Computed values

Cs2CdHgF6 (Fm-3m); PBE+D3 (remark: doubtful: it includes the strain energy of another functional's geometry); mixing energy relative to CsHgF3 and CsCdF3 in the Pm-3m structure: 1.503 meV atom⁻¹